Calculated properties

SevenNet-0+D3(BJ) (machine-learned potential) gives ZrHfS$_4$ in P2/m, no. 10 (-2% uniaxial deformation along [010]) an elastic strain energy of 3.031 meV/atom and a σ$_{uniaxial}$ (tensile > 0) of -2.251 GPa.